DFT results

When trigonal BaMgCu2P2 (P-3m1) ((11-20)-plane biaxial strain: -0.5%) is calculated with PET-MAD-S 1.6 (machine-learned potential) (remark: without LO-TO splitting), the highest Γ-point phonon frequency is 267 1/cm.

When tetragonal NiSn2 (I4/mcm) is calculated with PBEsol+DMFT, the highest long-lived on-site d-electron moment in the paramagnetic (PM) phase is 0.032 μ_B, the largest instantaneous d-electron local moment is 0.949 μ_B and the effective mass enhancement is 1.150.

We ran DFT-PBEsol on tetragonal Ba2LaNbO6 (I4/m) and found that its formation enthalpy is -3.1 eV/atom.

When tetragonal calcium tungsten oxide (I4_1/a) (under +1.5% shear between [001] and [110]) is calculated with DFT (r2SCAN), the low-frequency dielectric constant is 10. As measured, unstrained CaWO4 (I41/a) has a static permittivity of 10 (ceramic, microwave frequency).